Calculated properties

With r2SCAN, we obtain for the Sc₃Ni₂Ga(1 1 0) surface in P4/mmm, No. 123 (9.0 Å thick) a density of electronic states g(E) within roughly 0.2 eV on either side of the Fermi level of 0.704 states/eV per atom.
With r²SCAN+SOC, we obtain for the TiPo(101̄0) surface in P6₃/mmc, No. 194 (12.9 Å thick) a density of electronic states g(E) within roughly 0.2 eV on either side of the Fermi level of 0.891 states/eV per atom.
With LDA, we obtain for the Sc₂Cu₂Sn(1 0 0) surface in P4/mbm, No. 127 (10.6 Å thick) (remark: doubtful) a density of electronic states g(E) within roughly 0.2 eV on either side of the Fermi level of 0.821 states/eV per atom.
With LDA, we obtain for SrAu₂AgZn₂ in P3̄m1, No. 164 a density of electronic states g(E) within roughly 0.2 eV on either side of the Fermi level of 0.383 states/eV per atom.
Calculations on the Ag₄In(101̄1) surface in R3̄m, No. 166 (10.3 Å thick) with LDA (remark: doubtful) yield a density of electronic states g(E) within roughly 0.2 eV on either side of the Fermi level of 0.290 states/eV per atom.
Calculations on the TiTaFeCo(1 1 0) surface in F4̄3m, No. 216 (8.4 Å thick) with r2SCAN (remark: doubtful) yield a density of electronic states g(E) within roughly 0.2 eV on either side of the Fermi level of 0.734 states/eV per atom, a spin polarization near E_F of 13.32 % and a maximum site-projected spin moment of 1.609 Bohr magnetons.
With TASK, we obtain for the (110) surface of PtGaAl4 in I41/amd (6.3 Å film) a density of electronic states g(E) within roughly 0.2 eV on either side of the Fermi level of 0.349 states/eV per atom.
Calculations on the PbTe₃(1 0 0) surface in P4/nmm, No. 129 (13.4 Å thick) with HSE06 yield a density of electronic states g(E) within roughly 0.2 eV on either side of the Fermi level of 0.110 states/eV per atom.
Calculations on the CoPd₂(1 0 0) surface in C2/m, No. 12 (9.7 Å thick) with HISS (remark: doubtful: the cells may be in different spin or electronic states, so their differences needn't come from the stated change) yield a density of electronic states g(E) within roughly 0.2 eV on either side of the Fermi level of 0.258 states/eV per atom, a spin polarization near E_F of -19.77 % and a maximum site-projected spin moment of 2.529 Bohr magnetons.
With PBEsol, we obtain for YNi₂Cu in R3̄m, No. 166 a density of electronic states g(E) within roughly 0.2 eV on either side of the Fermi level of 0.522 states/eV per atom and an average band velocity magnitude at E_F of 4.537 10⁵ m/s.
Calculations on the Hf₅Pd₃(1 1 0) surface in P4/mmm, No. 123 (11.4 Å thick) with PBEsol yield a density of electronic states g(E) within roughly 0.2 eV on either side of the Fermi level of 0.901 states/eV per atom.
Calculations on the (100) surface of Pt4CuGa in C2/m (11.0 Å film) with r²SCAN+SOC yield a density of electronic states g(E) within roughly 0.2 eV on either side of the Fermi level of 0.663 states/eV per atom.
Calculations on IrSi in P2₁/c, No. 14 with r²SCAN+rVV10 yield a density of electronic states g(E) within roughly 0.2 eV on either side of the Fermi level of 0.090 states/eV per atom.
Calculations on the HfMo₂Ga₂(1 0 0) surface in P4/mbm, No. 127 (10.3 Å thick) with PBEsol yield a density of electronic states g(E) within roughly 0.2 eV on either side of the Fermi level of 0.721 states/eV per atom.
With TASK, we obtain for TiHfTaSe₆ in Cm, No. 8 a density of electronic states g(E) within roughly 0.2 eV on either side of the Fermi level of 0.369 states/eV per atom.
With r2SCAN, we obtain for the YNi₄GaAl₂(101̄0) surface in R3̄m, No. 166 (3.5 Å thick) a density of electronic states g(E) within roughly 0.2 eV on either side of the Fermi level of 0.668 states/eV per atom.
Calculations on the (010) surface of USi in Pnma (5.2 Å film) with PBEsol yield a density of electronic states g(E) within roughly 0.2 eV on either side of the Fermi level of 2.024 states/eV per atom and a spin polarization near E_F of 31.85 %.
With LDA, we obtain for the Sc₃NiCu₂(0 1 0) surface in Cmmm, No. 65 (20.2 Å thick) a density of electronic states g(E) within roughly 0.2 eV on either side of the Fermi level of 0.822 states/eV per atom.
Calculations on the LaNi₂SnP(1 0 0) surface in P4/nmm, No. 129 (8.5 Å thick) with vdW-DF-cx yield a density of electronic states g(E) within roughly 0.2 eV on either side of the Fermi level of 0.726 states/eV per atom.
With HSE03, we obtain for the (11-20) surface of AuCu2InSn4 in P-3m1 (10.8 Å film) a density of electronic states g(E) within roughly 0.2 eV on either side of the Fermi level of 0.375 states/eV per atom.
Calculations on Sc2IrPt in P4/mmm with r2SCAN (remark: doubtful) yield a density of electronic states g(E) within roughly 0.2 eV on either side of the Fermi level of 0.401 states/eV per atom.
Calculations on the CaRuRhAs₂(1 0 0) surface in I4̄m2, No. 119 (8.2 Å thick) with MS-B86bl yield a density of electronic states g(E) within roughly 0.2 eV on either side of the Fermi level of 0.521 states/eV per atom.
Calculations on a sheet of HfZr2NbS8 in C2/m (1 layer) with r²SCAN+D3(BJ) yield a density of electronic states g(E) within roughly 0.2 eV on either side of the Fermi level of 0.325 states/eV per atom.
With HSE06, we obtain for the (010) surface of Ag3SeF2 in Immm (7.7 Å film) a density of electronic states g(E) within roughly 0.2 eV on either side of the Fermi level of 0.181 states/eV per atom.